Simulation summary

Crystal	Symmetry	Method	Result
tetragonal ScCu2Si2	I4/mmm, No. 139	DFT-r2SCAN	ΔE_f -0.53 eV/atom
orthorhombic Au4Sb2O5	Pnna, No. 52	DFT-r2SCAN	density 10.22 g cm⁻³; E_hull (compound itself excluded from the hull) 339 meV atom⁻¹; atomisation energy per atom 3.56 eV/atom
(100) tetragonal Ti2NbZn surface	I4/mmm, No. 139	DFT-r2SCAN	E_surf 1.98 J m⁻²
tetragonal Hf2TiN3	I4/mmm, No. 139	DFT-r2SCAN	density 11.22 g cm⁻³; E_hull (compound itself excluded from the hull) 26 meV atom⁻¹; density of states at the Fermi energy 0.34 per eV per atom